Computed values

Task: estimate the r2SCAN+rVV10 result for the etch step (*Si)3SiCl + F(g) → Si-F-Si, with the radical bridging the two atoms whose bond has parted (F• breaking the Si-Si back bond) on Si(111) terminated with one Cl per outermost Si atom (periodic surface cell, 1.15 nm² in area) (remark: its electronic state is in doubt).
Answer: d(Si–F) of the new bond in the product 1.72 Å